DFT results

gaseous [ScBr3]2 was studied in PBE0-D3(BJ), where its shortest Sc-Br distance, centre to ligand equals 2.408 Å, its maximum Sc-Br distance between the central atom and its ligands equals 2.614 Å, its q$_{IAO}$ of the central Sc equals 1.12 e, its atoms-in-molecules (AIM) charge of the central Sc atom equals 1.91 e and its distance between the two central atoms equals 3.660 Å.